* hexagonal WS<sub>2</sub> (P6<sub>3</sub>/mmc): PET-OMat-S+D3(BJ) (machine-learned potential) bulk modulus B 61 GPa; vs expt.: bulk modulus = 61 GPa
* trigonal Zn<sub>2</sub>SeTe (P3m1): PET-OMat-S (machine-learned potential) bulk modulus B 47 GPa
* CdHgZn2S4 (P3m1), 1 + 1 superlattice: Stillinger-Weber (force field) bulk modulus B 83 GPa
* orthorhombic Ti<sub>2</sub>W<sub>2</sub>CN (Imm2): PET-OMAD-S (machine-learned potential) bulk modulus B 220 GPa
* monoclinic Pt<sub>4</sub>GeSi<sub>3</sub> (Pm): MACE-MPA-0 (machine-learned potential) bulk modulus B 182 GPa
* trigonal ZnCdHg<sub>2</sub>S<sub>2</sub>Te<sub>2</sub> (P3m1), superlattice with 1/1 periodicity: Stillinger-Weber (force field) bulk modulus B 55 GPa
* Ta2MoWCN (P2/m), 2 + 2 superlattice: PET-MAD-S 1.6 (machine-learned potential) bulk modulus B 272 GPa
* monoclinic PtNiSiGe (Pm), superlattice with 1/1 periodicity: PET-OMat-S (machine-learned potential) bulk modulus B 146 GPa
* LaScNb2O8 (Cm): SevenNet-l3i5 (machine-learned potential) bulk modulus B 79 GPa
* cubic NaLiZn<sub>3</sub>Te<sub>4</sub> (F-43m), superlattice with 2/2 periodicity: PET-OMAD-S (machine-learned potential) bulk modulus B 33 GPa
* orthorhombic ZrSnHf<sub>2</sub>O<sub>8</sub> (Cmmm), superlattice with 1/1 periodicity: SevenNet-l3i5 (machine-learned potential) bulk modulus B 201 GPa
* anatase HfO2 (I41/amd): GGA-PBEsol bulk modulus B 191 GPa; vs expt.: HfO2 (PbCl2 type, Pnma): bulk modulus = 340 GPa
* orthorhombic SiGe (Pmma), superlattice with 4/4 periodicity: Tersoff (force field) bulk modulus B 86 GPa
* NiMnFe2B4 (Pm), SL with (m, n) = (1, 1): SevenNet-0 (machine-learned potential) bulk modulus B 229 GPa
* trigonal HfSSe (P3m1): rev-vdW-DF2 bulk modulus B 41 GPa
* orthorhombic MoWSi<sub>4</sub> (Pmmn), superlattice with 2/2 periodicity: PET-OMAD-S (machine-learned potential) bulk modulus B 208 GPa